Calculated properties

| Crystal | Space group | Case | Theory | Remark | Result |
|---|---|---|---|---|---|
| Au1 Br2 Cl1 Rb4 | P2/m | - | HLE17 | doubtful | electron effective mass 1.13 m_e |
| Hf3SnS8 | P2/m | sheet, 2 layers | HLE16 | - | electron effective mass 0.42 m_e |
| Cu6 Lu1 O8 | Fm-3m | - | r2SCAN-L | doubtful: it includes the strain energy of another functional's geometry | formation energy -1.2 eV/atom |
| Ni3 Pt1 Si4(010) surface | P2_1/m | d_slab = 6.8 Å | r2SCAN meta-GGA | - | mean distance to the nearest neighbour 2.287 Å; distance between the film's outermost nuclei 5.427 Å; shortest distance between two atoms 2.239 Å |
| Cd1 O3 Pb1(0001) surface | R-3 | d_slab = 10.0 Å | HSE06 hybrid DFT | - | theoretical band gap 1.8 eV |
| Ga2 Mn1 Pd1(110) surface | P4/mmm | d_slab = 7.9 Å | PET-OMat-S (machine-learned potential) | - | surface energy 1.1 J/m2 |
| K2 O2 Pd1 | Cmc2_1 | K-site Ba (18-fold site), substituted fraction x = 1/12 | DFT (PBEsol) | - | net spin moment of the cell 1 μB; largest spin moment on one atom 0.219 μB |
| Mo1 Sn1 V4 | Amm2 | - | AM05 | doubtful: it includes the strain energy of another functional's geometry | energy of mixing from Mo5Sn and V5Sn in the Cmmm structure -55.86 meV/atom |
| NiAg2CuO4 | P2/m | neutral Cu interstitial, 32-atom cell | HSE06 hybrid DFT | - | density of states within about 0.4 eV of the Fermi level 0.080 states/eV per atom; spin polarisation near the Fermi level 87.22 %; net spin moment of the cell 9 μB; largest spin moment on one atom 1.067 μB |
| K2PtSb2 | Cmcm | (010) surface, 14.5 Å film | r2SCAN+D3(BJ)-ATM | - | electron affinity 1.9 eV |
| Ir2 La2 P3 Pt2 | I-4m2 | - | HSE06 hybrid DFT | - | density of states within about 0.4 eV of the Fermi level 0.242 states/eV per atom |
| Al3As2Sb | Pm | neutral As vacancy (site 4 of 4), 48-atom cell | DFT-LDA | doubtful | net spin moment of the cell 0.256 μB; largest spin moment on one atom 0.067 μB |
| Fe2Mn | P-3m1 | - | HSE06 hybrid DFT | doubtful | theoretical band gap 0.0 eV |
| Fr4 Hf1 Te4(110) surface | I-42m | d_slab = 10.9 Å | DFT (PBEsol) | - | electron affinity 2.0 eV |
| Al4 Mg1 Y1(100) surface | Immm | d_slab = 6.7 Å | r2SCAN+rVV10 | doubtful | density of states within about 0.2 eV of the Fermi level 0.431 states/eV per atom |
| Ga1 Ni6 Zn8(10-11) surface | R-3 | d_slab = 11.1 Å | DFT (PBEsol) | - | surface energy 1.6 J/m2 |
| Al12 Ni1 Ru1 | Amm2 | neutral H interstitial, 28 atoms per supercell, pure elements as reference | HSE06 hybrid DFT | doubtful: it includes the strain energy of another functional's geometry | formation energy 0.8 eV |
| UNi2 | P63/mmc | neutral U-on-Ni antisite (site 2 of 2), 36-atom cell | DFT-LDA | - | density of states within about 0.4 eV of the Fermi level 1.921 states/eV per atom; spin polarisation near the Fermi level 12.70 %; net spin moment of the cell 9.272 μB; largest spin moment on one atom 0.937 μB |
| wolframite-type GaTaO4 | P2/c | - | r2SCAN+D3(BJ) | - | formation energy -2.7 eV/atom |
| Ca1 Mo2 O8 Sr1 | I-4 | - | rVV10+U | - | hole mass (harmonic mean over directions) 2.324 m_e |
| As3 In4 Sb1 | P1 | Sb-site Se, substituted fraction x = 1/4 | DFT (PBEsol) | doubtful | substitution energy -0.5 eV |
| Br4 Ca1 Tl2 | C2/m | - | r2SCAN+SOC | doubtful: it includes the strain energy of another functional's geometry | formation energy -1.6 eV/atom |
| Ga1 Mn8 Ti3 | P3m1 | Ti-site Sc (next to 1 Ga, 12 Mn and 3 Ti), substituted fraction x = 1/9 | r2SCAN meta-GGA | - | density of states within about 0.4 eV of the Fermi level 1.048 states/eV per atom |
| Al2 Ga11 Mg1 N4 P10 | P1 | - | HSE06 hybrid DFT | - | theoretical widest gap near the Fermi level 1.284 eV; theoretical gap between filled and empty levels 0.000 eV |